{"compound": "MgCd2Hg2O5", "space_group": "C2/m", "method": "optPBE-vdW", "density of states within about 0.4 eV of the Fermi energy [states/eV per atom]": 0.126}
{"compound": "B20 NiSi", "space_group": "P213", "system": "Mg substituting for Ni, 1 in 16", "method": "PBEsol", "density of states within about 0.4 eV of the Fermi energy [states/eV per atom]": 0.402}
{"compound": "UPt4B", "space_group": "P6/mmm", "system": "copper-for-platinum substitution (Cu(Pt)) (next to 2 B), dopant: Cu, 12.5%", "method": "MGGAC", "density of states within about 0.4 eV of the Fermi energy [states/eV per atom]": 0.538, "spin polarisation in the vicinity of the Fermi level [%]": 40.18, "net μ_spin per cell [Bohr magnetons]": 5.905, "largest on-site spin moment [Bohr magnetons]": 2.746}
{"compound": "Pd5Zn6", "space_group": "C2/m", "system": "silver-for-palladium substitution (Ag(Pd)) (site 3 of 3), substitution level 1/15", "method": "PBEsol", "density of states within about 0.4 eV of the Fermi energy [states/eV per atom]": 0.318}
{"compound": "MgPd14In", "space_group": "P4/mmm", "system": "neutral In-on-Pd antisite (site 1 of 5), 32-atom cell", "method": "PBEsol", "density of states within about 0.4 eV of the Fermi energy [states/eV per atom]": 1.062}
{"compound": "Mg3Ir2Cu", "space_group": "C2/m", "system": "nickel-for-iridium substitution (Ni(Ir)), substitution level 1/8", "method": "PBEsol", "density of states within about 0.4 eV of the Fermi energy [states/eV per atom]": 0.301}
{"compound": "ScTi2Al4", "space_group": "I4/mmm", "method": "r2SCAN", "density of states within about 0.4 eV of the Fermi energy [states/eV per atom]": 0.823}
{"compound": "MnCo2Sn", "space_group": "P4/mmm", "method": "HSE06", "density of states within about 0.4 eV of the Fermi energy [states/eV per atom]": 0.394, "spin polarisation in the vicinity of the Fermi level [%]": -31.04, "largest on-site spin moment [Bohr magnetons]": 3.861, "experiment": "MnCo2Sn (L2_1, Fm-3m): ordered moment 4 μB (for Mn)"}
{"compound": "Cu3Au-type PdCu3", "system": "bismuth-for-palladium substitution (Bi(Pd)), substitution level 1/8", "method": "SOGGA", "density of states within about 0.4 eV of the Fermi energy [states/eV per atom]": 0.315}
{"compound": "HfPdZn4", "space_group": "P6/mmm", "system": "Li substituting for Zn, 1 in 24", "method": "r2SCAN", "density of states within about 0.4 eV of the Fermi energy [states/eV per atom]": 0.317}
{"compound": "Cu8O7", "space_group": "I-4m2", "system": "neutral oxygen vacancy (V(O)) (site 5 of 5), 30-atom supercell", "method": "PBEsol", "remark": "doubtful: it relaxed to a cell whose proportions differ from the given one's by over 8%", "density of states within about 0.4 eV of the Fermi energy [states/eV per atom]": 0.566, "net μ_spin per cell [Bohr magnetons]": 0.000, "largest on-site spin moment [Bohr magnetons]": 0.000}
{"compound": "Pt3In4", "space_group": "R-3m", "system": "cadmium-for-indium substitution (Cd(In)) (7-fold site), substitution level 1/16", "method": "HSE06", "density of states within about 0.4 eV of the Fermi energy [states/eV per atom]": 0.340}
{"compound": "IrRhGe4", "space_group": "I41/amd", "method": "LDA", "density of states within about 0.4 eV of the Fermi energy [states/eV per atom]": 0.422}
{"compound": "Pt9Pd2Au", "space_group": "P4/mmm", "method": "SCAN+rVV10", "density of states within about 0.4 eV of the Fermi energy [states/eV per atom]": 1.387}
{"compound": "Ti3PtSe6", "space_group": "R-3", "method": "r2SCAN-L", "remark": "doubtful: the average over energy may be far from the value at the Fermi level itself, and can even change the other way", "density of states within about 0.4 eV of the Fermi energy [states/eV per atom]": 0.555}
{"compound": "La3Ga3Al8", "space_group": "Immm", "system": "tin-for-gallium substitution (Sn(Ga)) (10-fold site), substitution level 1/9", "method": "r2SCAN", "density of states within about 0.4 eV of the Fermi energy [states/eV per atom]": 0.342}
{"compound": "Zr5Ge3", "space_group": "P63/mcm", "system": "tin-for-zirconium substitution (Sn(Zr)) (8-fold site), substitution level 1/20", "method": "r2SCAN", "density of states within about 0.4 eV of the Fermi energy [states/eV per atom]": 0.520}
{"compound": "Rh2Co3Ni", "space_group": "C2/m", "method": "LDA", "density of states within about 0.4 eV of the Fermi energy [states/eV per atom]": 1.518, "spin polarisation in the vicinity of the Fermi level [%]": -11.57, "largest on-site spin moment [Bohr magnetons]": 1.618}
{"compound": "HfIn15Bi16", "space_group": "I-4m2", "method": "PBEsol", "density of states within about 0.4 eV of the Fermi energy [states/eV per atom]": 0.396}
{"compound": "Nb2PtSi2", "space_group": "P4/mbm", "system": "neutral niobium vacancy (V(Nb)), 30-atom supercell", "method": "optB86b-vdW", "density of states within about 0.4 eV of the Fermi energy [states/eV per atom]": 0.510}
{"compound": "In4NAs2Sb", "space_group": "R3m", "system": "neutral indium vacancy (V(In)) (next to 1 As and 3 Sb), 32-atom supercell", "method": "LDA", "density of states within about 0.4 eV of the Fermi energy [states/eV per atom]": 0.281}
{"compound": "Ni3Cu", "space_group": "Cmmm", "system": "neutral nickel vacancy (V(Ni)) (next to 4 Cu and 8 Ni), 32-atom supercell", "method": "SOGGA", "density of states within about 0.4 eV of the Fermi energy [states/eV per atom]": 1.487, "spin polarisation in the vicinity of the Fermi level [%]": -45.79, "net μ_spin per cell [Bohr magnetons]": 10.88, "largest on-site spin moment [Bohr magnetons]": 0.548}
{"compound": "FePt2Ni", "space_group": "P4mm", "method": "PBEsol", "density of states within about 0.4 eV of the Fermi energy [states/eV per atom]": 1.161, "spin polarisation in the vicinity of the Fermi level [%]": -25.81, "largest on-site spin moment [Bohr magnetons]": 2.853}
{"compound": "VZn7", "space_group": "Fm-3m", "system": "Mo substituting for V, 1 in 4", "method": "r2SCAN+rVV10", "remark": "doubtful", "density of states within about 0.4 eV of the Fermi energy [states/eV per atom]": 0.309}